Relaxed structures from a DFT study of interstitial H near the interface of Si3N4 on the polar faces of GaN

They can include metastable forms and reference structures, such as a clean host or a free molecule. Learned potentials proposed many of the starting structures, and made any amorphous part.

A periodic cell (Ga150H43N292Si100, charge -1), relaxed in HSE06:
585
Lattice="11.0371 11.4701 0 -11.9201 11.4701 0 -0.2932 -0.2245 23.9293" pbc="T T T"
H -4.206 10.292 0.026
H 7.259 10.255 0.032
N -1.752 12.698 0.446
N 9.723 12.7 0.449
N 0.017 6.627 0.511
N -0.413 18.101 0.541
N -2.296 4.406 0.681
N -2.731 15.874 0.682
N -5.77 16.434 0.742
N 0.769 3.571 0.837
N 3.063 5.776 0.822
N 2.171 8.859 0.803
N -0.927 9.635 0.803
N -7.172 11.09 0.778
N 4.313 11.11 0.753
N -4.918 13.429 0.812
N 6.558 13.437 0.809
N -8.077 14.189 0.84
N 3.4 14.187 0.832
N 0.325 15.034 0.835
N 5.69 16.452 0.761
N 1.725 20.331 0.842
N -1.381 21.106 0.796
N -3.172 7.357 0.928
N -6.212 8.081 0.904
N 5.271 8.079 0.867
N -10.231 11.906 0.863
N 1.249 11.892 0.867
N 2.614 17.251 0.885
N -3.621 18.832 0.94
N -4.05 10.399 1.015
N 7.418 10.389 1.018
Ga 1.78 7.025 1.325
Ga -2.234 10.967 1.331
Ga 9.228 10.968 1.329
Ga -3.175 13.967 1.258
Ga 8.3 13.971 1.256
Ga 0.408 1.688 1.367
Ga -0.524 4.878 1.414
Ga 4.76 6.254 1.38
Ga -1.339 7.84 1.354
Ga 0.863 10.167 1.427
Ga 6.095 11.738 1.445
Ga -0.029 13.143 1.367
Ga -6.221 14.64 1.411
Ga 5.253 14.641 1.41
Ga -0.966 16.342 1.417
Ga 4.312 17.733 1.42
Ga 1.337 18.503 1.371
Ga -1.793 19.312 1.36
Ga 0.398 21.657 1.401
Ga 2.596 4.109 1.487
Ga -3.631 5.562 1.459
Ga -7.561 9.341 1.498
Ga 3.925 9.349 1.453
Ga -5.382 11.737 1.452
Ga -8.542 12.38 1.461
Ga 2.939 12.371 1.456
Ga 2.144 15.554 1.467
Ga -4.073 17.031 1.459
Ga -4.475 8.613 1.567
Ga 6.976 8.604 1.6
N 0.359 1.75 3.343
N -0.525 4.821 3.334
N 4.878 6.263 3.308
N 1.615 7.066 3.263
N -1.392 7.849 3.314
N 3.934 9.447 3.339
N -2.248 10.933 3.308
N 9.217 10.937 3.307
N -0.078 13.205 3.344
N -3.114 13.969 3.274
N 8.358 13.976 3.272
N -0.943 16.299 3.338
N -1.82 19.316 3.321
N 2.582 4.04 3.423
N -3.606 5.549 3.38
N -7.571 9.368 3.417
N 0.848 10.094 3.39
N -5.381 11.657 3.404
N 6.107 11.681 3.4
N -8.442 12.426 3.41
N 3.035 12.439 3.405
N -6.255 14.71 3.37
N 5.215 14.735 3.37
N 2.13 15.477 3.409
N -4.022 17.011 3.379
N 4.373 17.79 3.39
N 1.247 18.564 3.357
N 0.371 21.596 3.372
N -4.48 8.612 3.47
N 6.967 8.601 3.496
Ga 0.821 3.527 3.998
Ga -2.268 4.265 3.983
Ga 3.053 5.922 4.015
Ga -0.066 6.596 3.998
Ga -3.13 7.335 4.021
Ga 2.211 8.776 4.046
Ga -0.921 9.638 3.983
Ga -4.013 10.423 4.011
Ga 7.441 10.411 4.013
Ga 4.353 11.175 4.039
Ga -10.236 11.928 3.988
Ga 1.253 11.898 3.989
Ga -1.819 12.702 3.996
Ga 9.653 12.708 3.993
Ga -4.902 13.458 3.959
Ga 6.577 13.469 3.958
Ga -8.023 14.228 4.029
Ga 3.461 14.211 4.03
Ga 0.367 14.974 3.999
Ga -2.699 15.734 3.984
Ga -5.801 16.486 4.004
Ga 5.661 16.502 4.022
Ga 2.581 17.28 3.982
Ga -0.499 18.071 4.019
Ga -3.591 18.808 4.023
Ga 1.678 20.335 4.026
Ga -1.394 21.116 3.982
Ga 5.107 8.048 4.087
Ga -6.251 8.086 4.061
Ga -7.133 11.164 4.058
H 3.446 7.573 4.691
N -2.263 4.274 5.937
N -0.958 9.649 5.945
N -4.91 13.454 5.934
N 6.567 13.457 5.934
N -2.702 15.743 5.938
N 2.583 17.275 5.949
N -1.389 21.116 5.943
N -1.385 1.222 5.959
N 0.804 3.5 5.958
N -5.362 5.032 5.965
N 3.01 5.748 6.008
N -0.062 6.581 5.956
N -3.135 7.342 5.963
N -6.25 8.093 5.996
N 5.271 8.104 6.045
N -9.346 8.873 5.975
N 2.097 8.905 6.022
N -4.026 10.412 5.964
N 7.462 10.418 5.968
N -7.133 11.153 6.003
N 4.345 11.156 5.994
N -10.231 11.924 5.965
N 1.244 11.937 5.967
N -1.826 12.693 5.962
N -8.015 14.198 5.984
N 3.463 14.214 5.982
N 0.369 14.984 5.956
N -5.804 16.501 5.956
N -0.503 18.051 5.966
N -3.565 18.81 5.967
Ga 0.378 1.729 6.622
Ga -2.714 2.492 6.585
Ga 2.572 3.996 6.619
Ga -0.492 4.79 6.587
Ga -3.591 5.551 6.565
Ga 4.775 6.303 6.599
Ga 1.728 7.085 6.591
Ga -1.367 7.875 6.598
Ga -4.472 8.623 6.579
Ga 7.022 8.627 6.59
Ga -7.582 9.368 6.614
Ga 3.892 9.357 6.609
Ga -10.669 10.15 6.62
Ga 0.797 10.164 6.634
Ga -2.265 10.91 6.612
Ga 9.217 10.912 6.611
Ga -5.36 11.678 6.6
Ga 6.117 11.673 6.596
Ga -8.471 12.429 6.621
Ga 3.008 12.429 6.617
Ga -0.06 13.205 6.623
Ga -3.156 13.962 6.586
Ga -6.248 14.716 6.588
Ga 5.234 14.712 6.591
Ga 2.137 15.492 6.599
Ga -0.94 16.259 6.592
Ga -4.04 17.023 6.562
Ga 4.344 17.767 6.6
Ga 1.273 18.553 6.594
Ga -1.813 19.344 6.603
N -2.719 2.496 8.541
N -0.486 4.788 8.545
N -3.598 5.564 8.504
N -6.689 6.286 8.549
N 1.716 7.085 8.545
N -4.482 8.626 8.525
N 7.01 8.629 8.541
N -3.161 13.966 8.542
N -6.253 14.704 8.546
N 5.227 14.707 8.546
N -0.927 16.261 8.547
N -4.039 17.033 8.505
N 1.278 18.556 8.538
N 0.388 1.724 8.6
N 2.575 4.002 8.582
N 4.791 6.284 8.557
N -1.369 7.902 8.554
N -7.585 9.353 8.555
N 3.894 9.357 8.561
N -10.661 10.146 8.594
N 0.808 10.157 8.612
N -2.267 10.909 8.576
N 9.217 10.909 8.576
N -5.372 11.663 8.565
N 6.108 11.664 8.564
N -8.472 12.43 8.581
N 3.006 12.436 8.579
N -0.053 13.201 8.6
N 2.137 15.489 8.56
N -1.807 19.372 8.556
Ga -2.271 4.299 9.127
Ga -0.051 6.599 9.139
Ga -3.142 7.353 9.12
Ga -6.243 8.079 9.141
Ga 5.238 8.08 9.134
Ga -2.715 15.77 9.128
Ga -0.494 18.07 9.14
Ga -3.582 18.821 9.126
Ga -1.391 1.226 9.194
Ga 0.831 3.509 9.245
Ga -5.349 5.015 9.157
Ga 3.013 5.794 9.194
Ga -9.344 8.857 9.221
Ga 2.132 8.859 9.214
Ga -4.036 10.396 9.19
Ga 7.446 10.398 9.192
Ga -7.158 11.138 9.178
Ga 4.32 11.138 9.175
Ga -1.833 12.698 9.194
Ga -4.927 13.449 9.187
Ga 6.552 13.447 9.186
Ga -8.02 14.214 9.221
Ga 3.457 14.218 9.213
Ga 0.393 14.985 9.24
Ga -5.792 16.486 9.157
Ga 2.574 17.269 9.199
Ga -0.935 9.678 9.287
Ga -10.213 11.911 9.281
Ga 1.266 11.915 9.286
Ga -1.373 21.147 9.283
N -3.134 7.374 11.038
N -3.572 18.842 11.043
N -1.415 1.241 11.137
N -2.279 4.337 11.054
N -5.335 4.981 11.11
N 3.005 5.799 11.148
N -0.061 6.632 11.062
N -6.232 8.042 11.08
N 5.249 8.042 11.079
N -7.197 11.087 11.116
N 4.281 11.09 11.116
N -1.855 12.711 11.137
N -2.719 15.807 11.055
N -5.776 16.449 11.113
N 2.565 17.272 11.147
N -0.499 18.102 11.062
N 0.827 3.525 11.245
N -9.333 8.83 11.181
N 2.144 8.831 11.18
N -4.049 10.391 11.163
N 7.431 10.393 11.166
N -4.925 13.428 11.158
N 6.552 13.43 11.158
N -8.021 14.221 11.178
N 3.456 14.226 11.171
N 0.389 14.999 11.238
N -0.927 9.74 11.324
N -10.201 11.894 11.265
N 1.279 11.899 11.27
N -1.365 21.209 11.321
Ga -2.704 2.562 11.697
Ga -0.518 4.865 11.653
Ga -3.605 5.619 11.714
Ga -6.679 6.247 11.706
Ga 4.798 6.247 11.703
Ga -1.388 7.893 11.734
Ga -4.479 8.582 11.705
Ga 6.999 8.582 11.703
Ga -7.547 9.276 11.747
Ga 3.931 9.275 11.741
Ga -5.443 11.625 11.717
Ga 6.036 11.625 11.717
Ga -3.145 14.032 11.698
Ga -0.958 16.335 11.652
Ga -4.047 17.088 11.717
Ga -1.828 19.363 11.734
Ga 0.353 1.709 11.848
Ga 1.675 7.05 11.813
Ga -0.088 13.183 11.847
Ga -6.251 14.684 11.775
Ga 5.226 14.685 11.772
Ga 1.234 18.52 11.818
Ga 2.606 4.051 11.92
Ga -2.35 10.999 11.862
Ga 9.129 10.999 11.863
Ga -8.428 12.428 11.862
Ga 3.053 12.431 11.86
Ga 2.165 15.521 11.92
Ga -10.55 10.102 12.005
Ga 0.93 10.103 12.004
H 0.21 1.511 13.392
H -8.168 12.578 13.449
H 3.322 12.591 13.448
H -0.235 12.996 13.392
N -2.532 2.947 13.55
N -0.683 5.194 13.588
N -3.395 5.767 13.632
N -6.463 6.089 13.603
N 5.016 6.088 13.603
N -1.488 7.809 13.631
N -4.499 8.269 13.596
N 6.982 8.269 13.596
N -5.812 11.478 13.553
N 5.666 11.477 13.552
N -2.974 14.417 13.552
N -1.123 16.664 13.588
N -3.834 17.237 13.635
N -1.927 19.28 13.632
N 1.395 7.128 13.74
N -7.423 8.669 13.743
N 4.056 8.667 13.742
N 0.955 18.597 13.742
N 2.948 4.272 13.801
N 2.507 15.744 13.8
N -2.896 11.468 13.942
N 8.583 11.468 13.942
N -6.345 14.594 13.875
N 5.134 14.596 13.872
H -0.016 4.531 14.009
N -9.914 9.809 13.962
N 1.567 9.81 13.961
H -0.456 16.001 14.009
Si -2.323 4.567 14.078
H -7.216 9.603 14.126
H 4.264 9.601 14.123
H -5.376 14.847 14.096
H 6.103 14.849 14.092
Si -2.763 16.037 14.079
Si -3.081 7.407 14.15
Si -5.986 7.598 14.194
Si 5.493 7.597 14.192
Si -3.522 18.878 14.15
Si -0.222 6.831 14.263
Si -0.663 18.301 14.265
Si -7.37 16.108 14.359
Si 4.11 16.108 14.359
H 0.454 2.651 14.462
Si 2.381 8.333 14.479
H -2.157 10.973 14.49
H 9.321 10.973 14.49
H 0.014 14.123 14.463
Si 1.938 19.803 14.482
Si -4.519 11.18 14.624
Si 6.959 11.18 14.623
Si -6.316 12.802 14.583
Si 5.16 12.802 14.58
Si -3.08 13.184 14.715
Si 8.397 13.184 14.714
N 0.555 3.393 15.156
N 0.116 14.864 15.158
Si 2.176 3.906 15.271
Si -10.582 10.591 15.257
Si 0.899 10.592 15.255
N -4.66 12.843 15.288
N 6.817 12.844 15.285
Si 1.736 15.379 15.271
N -10.397 12.268 15.51
N 1.083 12.269 15.508
N -2.272 4.319 15.744
N -0.802 10.644 15.678
N -2.71 15.79 15.745
N -1.246 22.113 15.681
N -8.555 14.206 15.847
N 2.926 14.209 15.845
N -1.375 1.832 15.908
N -5.788 7.643 15.905
N 5.692 7.642 15.904
N -3.014 7.85 15.857
N -4.891 10.171 15.926
N 6.588 10.171 15.925
N -7.262 11.931 15.903
N 4.217 11.933 15.904
N -1.814 13.304 15.908
N -3.453 19.321 15.857
N -0.394 6.78 16.012
N -0.834 18.252 16.015
N -7.222 16.296 16.09
N 4.258 16.299 16.089
Si -0.862 3.455 16.17
N -8.676 8.037 16.172
N 2.804 8.036 16.17
Si -1.302 14.926 16.172
Si -0.097 0.8 16.283
Si -0.537 12.271 16.282
Si -8.898 12.644 16.279
Si 2.582 12.647 16.279
H -2.43 5.106 16.357
N 1.946 5.25 16.403
Si -4.444 8.584 16.437
Si 7.035 8.584 16.435
H -2.87 16.577 16.358
N 1.505 16.723 16.402
Si -1.675 7.577 16.897
Si -7.103 7.926 16.9
Si 4.376 7.923 16.898
N -10.191 10.022 16.897
N 1.289 10.023 16.895
Si -6.207 10.863 16.917
Si 5.272 10.863 16.917
Si -2.116 19.049 16.898
Si -7.391 14.805 16.982
Si 4.089 14.808 16.982
H -5.512 13.514 17.063
H 5.968 13.517 17.058
Si 3.44 5.389 17.204
Si 0.489 5.746 17.153
Si 3 16.863 17.203
Si 0.049 17.218 17.155
Si -0.362 10.194 17.298
Si -0.805 21.665 17.301
N -7.235 9.574 17.521
N 4.246 9.573 17.519
N -0.411 4.209 17.61
Si -8.968 9.159 17.599
Si 2.512 9.158 17.595
N -0.85 15.681 17.612
N -6.239 13.817 17.715
N 5.244 13.821 17.713
H -4.666 6.045 17.835
H -5.107 17.52 17.841
N -1.178 8.91 17.933
N -9.332 12.821 17.924
N 2.143 12.828 17.921
N -1.618 20.38 17.938
N -0.142 0.311 18.004
N -0.584 11.78 18.002
N -2.078 6.427 18.089
N 4.062 6.694 18.099
N 7.085 8.766 18.149
N -2.518 17.899 18.091
N 3.619 18.167 18.1
N 3.496 3.998 18.202
N -4.398 8.767 18.15
N -5.081 11.586 18.173
N 6.405 11.589 18.17
N 3.054 15.472 18.2
H -9.877 12.081 18.336
H 1.599 12.087 18.335
N 0.601 6.745 18.582
N 0.162 18.215 18.587
H -3.182 13.611 18.69
H 8.296 13.61 18.689
Si -3.55 5.988 18.794
Si -3.989 17.459 18.797
Si -4.114 10.359 18.876
Si 7.369 10.36 18.874
Si -9.243 14.192 18.939
Si 2.232 14.198 18.937
Si -1.417 3.888 19.048
Si -1.855 15.358 19.049
N -1.825 2.206 19.119
Si 5.459 12.747 19.147
N -2.264 13.676 19.118
Si -6.028 12.743 19.15
N -3.122 4.424 19.338
N -9.369 8.843 19.333
N 2.111 8.841 19.327
N -3.561 15.892 19.332
Si -1.11 0.683 19.423
Si -0.91 6.511 19.375
Si -1.552 12.151 19.42
Si -1.351 17.981 19.377
N -2.503 10.671 19.493
N 8.979 10.672 19.495
Si -1.373 9.294 19.633
Si -1.812 20.765 19.638
Si -4.978 8.123 19.715
Si 6.506 8.122 19.715
Si 4.279 6.272 19.82
Si 3.835 17.744 19.822
Si 1.603 7.26 19.931
N 4.537 11.401 19.94
Si 1.161 18.732 19.937
N 1.31 3.026 19.969
N -6.944 11.393 19.952
N 0.863 14.499 19.968
N -0.544 4.974 20.069
N -8.088 13.749 20.106
N 3.383 13.758 20.107
N -0.987 16.445 20.075
N -3.985 6.855 20.241
N -6.489 16.366 20.168
N 4.985 16.37 20.171
N -4.419 18.327 20.246
N 2.566 5.857 20.263
N -1.589 7.772 20.313
N -6.584 7.922 20.267
N 4.899 7.922 20.263
N -4.839 9.751 20.314
N 6.644 9.752 20.311
N 2.123 17.329 20.269
N -2.024 19.242 20.318
Si -4.368 4.044 20.437
N -5.517 13.943 20.356
N 5.958 13.948 20.358
Si -4.803 15.506 20.431
N -9.779 11.787 20.504
N 1.698 11.789 20.494
Si 1.128 4.653 20.61
N -0.025 9.887 20.577
Si -9.758 10.061 20.575
Si 1.721 10.062 20.566
Si 0.685 16.125 20.615
N -0.467 21.358 20.584
Si -6.697 9.737 20.801
Si 4.785 9.74 20.793
Si -8.145 12.194 20.802
Si 3.332 12.198 20.788
Si -7.019 14.827 20.751
Si 4.456 14.831 20.753
N -0.484 0.932 21.139
Si 1.134 1.599 21.057
H -0.381 10.698 21.096
N -0.927 12.399 21.137
Si 0.691 13.068 21.052
H -0.823 22.172 21.099
Si -2.793 7.365 21.464
N 0.689 7.354 21.533
H 0.148 8.215 21.486
Si -3.228 18.839 21.471
N 0.254 18.827 21.547
H -0.292 19.686 21.498
N -8.338 9.885 21.668
N 3.145 9.894 21.654
Si -4.217 10.087 21.914
Si 7.263 10.093 21.912
N -4.118 4.296 22.172
N -3.546 11.741 22.156
N 7.933 11.746 22.154
N -4.546 15.759 22.163
N 0.769 4.825 22.313
N -1.943 6.016 22.342
N -3.287 8.733 22.316
N 8.198 8.74 22.316
N 0.331 16.295 22.323
N -5.948 10.145 22.398
N 5.533 10.152 22.387
N -7.397 15.094 22.405
N 4.074 15.103 22.408
N -2.374 17.492 22.359
Si -1.668 1.254 22.514
N 1.68 2.301 22.538
N -1.355 3.028 22.526
H 5.505 6.101 22.549
H -4.344 12.28 22.508
H 7.134 12.284 22.505
N -7.846 12.405 22.475
N 3.636 12.415 22.457
Si -2.108 12.719 22.512
N 1.236 13.768 22.535
N -1.793 14.495 22.524
H -5.988 6.113 22.56
Si -0.178 6.227 22.632
Si -0.61 17.701 22.648
Si -2.511 4.389 22.837
Si -2.946 15.858 22.838
Si 4.06 10.839 22.944
Si -6.121 16.176 22.932
Si 5.344 16.186 22.941
Si 0.385 3.352 23.047
Si -7.424 10.827 22.959
Si 2.987 13.874 23.043
Si -0.061 14.816 23.044
Si -8.49 13.876 23.051
H 1.917 8.655 23.713
H -1.268 9.403 23.713
H -1.743 20.867 23.707
H -3.517 7.29 23.848
H -6.464 7.911 23.816
H 5.043 7.916 23.781
H 1.486 20.109 23.752
H -3.975 18.775 23.862
